rhombohedral Li₃OCl (R-3m) was studied in r2SCAN, where its mass density equals 1.90 g/cm³, its ΔE vs. competing phases equals 140 meV/atom and its atomization energy per atom equals 3.65 eV per atom.
Within r2SCAN, tetragonal Zr₂Pt₂GaSb (I-42d) is found to have a mass density of 10.20 g/cm³, a ΔE vs. competing phases of -91 meV/atom and an atomization energy per atom of 5.83 eV per atom.